| Compound | Symmetry | System | Functional | Remark | Result |
|---|---|---|---|---|---|
| orthorhombic Hf₀.₅Zr₀.₅O₂ sandwiched between two TiN(111) electrodes with 5.6 extra O/nm² | - | Ti atom (bonded to 1 O at 1.92 Å and 4 N at 2.00 to 2.29 Å; bonded to the added N; in the electrode's outer plane that the polarization points away from) at interstitial N (1.4 Å outside the electrode's outer plane that the polarization points away from) in a stack | LAK ΔSCF on r2SCAN geometries | atoms' shifts narrowly missed their lab check; one small model of the interface; the oxide has a head-to-head domain wall; includes a wider rearrangement of the stack; atoms move off their sites | change in the same atom's Ti 2p binding energy on introducing the defect -0.12 eV |
| 4H-SiC | - | defect pair of fluorine replacing carbon and titanium replacing silicon, 4H polytype, charge +3, on the C site with 4 Si at 1.88 to 1.90 Å and the Si site with 4 C at 1.88 to 1.89 Å, atom: Ti with 3 C at 1.96 to 2.00 Å and 1 F at 2.02 Å, part of the defect | HSE06 ΔSCF on r2SCAN geometries | such values missed their lab check, which had only other elements | Ti 2p core-level shift with respect to Ti_Si in the 0 charge state 1.91 eV |
| m-ZrO₂ | - | defect pair of hafnium replacing zirconium and titanium replacing zirconium, charge 0, atom: Ti with 7 O at 1.88 to 2.34 Å, part of the defect | r2SCAN ΔSCF | such values missed their lab check, which had only other elements | Ti 2p core-level shift with respect to Ti_Zr in the 0 charge state 0.00 eV; Ti 2p initial-state CLS vs. Ti_Zr (q = 0) 0.00 eV; core-hole screening contribution to the Ti 2p binding-energy shift with respect to substitutional Ti_Zr with charge 0 0.00 eV |
| tetragonal SrTiO3 | I4/mcm | Re on Ti's site, charge +3, atom: Ti with 6 O at 1.92 to 2.00 Å, 5.5 Å from the defect | r2SCAN ΔSCF | such values missed their lab check, which had only other elements | ΔBE(Ti 2p) vs. defect-free bulk 0.10 eV; Ti 2p initial-state CLS vs. defect-free bulk 0.07 eV; ΔE_B(Ti 2p) due to final-state effects (vs. the pristine host) 0.03 eV |
| metal-insulator-metal stack of monoclinic (001) HfO₂ with (111) TiN electrodes | - | Ti atom (bonded to 3 N at 2.01 to 2.10 Å and 2 O at 2.02 to 2.19 Å; 2.0 Å from the defect's centre; in the electrode's outer plane) at an O vacancy (0.9 Å outside the electrode's outer plane) in a stack | LAK ΔSCF on r2SCAN geometries | atoms' shifts narrowly missed their lab check; one small model of the interface | change in the same atom's Ti 2p binding energy on introducing the defect -0.32 eV |